YScPdCu in F-43m by r2SCAN → bare conduction-electron plasma energy Ep 5.56 eV, lowest plasmon energy 11.91 eV, LSPR quality factor −ε′/ε″ (λ = 633 nm) 0.62, solar absorptance of an opaque sample 39 %, visible light transmission (VLT) through a 10 nm film 51 %, mean interband ε″ (800–2500 nm) 14
Nb14SnSb in Cmmm by r2SCAN → bare conduction-electron plasma energy Ep 4.45 eV, lowest of the three principal unscreened plasma energies 3.86 eV, lowest plasmon energy 20.27 eV, LSPR quality factor −ε′/ε″ (λ = 633 nm) 0.24, solar absorptance of an opaque sample 36 %, visible light transmission (VLT) through a 10 nm film 19 %
RhTiGe in #62 by r2SCAN → bare conduction-electron plasma energy Ep 2.84 eV, lowest of the three principal unscreened plasma energies 2.37 eV, lowest plasmon energy 19.57 eV, solar absorptance of an opaque sample 44 %, visible light transmission (VLT) through a 10 nm film 19 %, hyperbolic bandwidth 0.00 eV
Ag2IrLa3 in #65 by r2SCAN → bare conduction-electron plasma energy Ep 3.38 eV, lowest of the three principal unscreened plasma energies 3.02 eV, lowest plasmon energy 11.08 eV, solar absorptance of an opaque sample 43 %, visible light transmission (VLT) through a 10 nm film 28 %, hyperbolic bandwidth 0.00 eV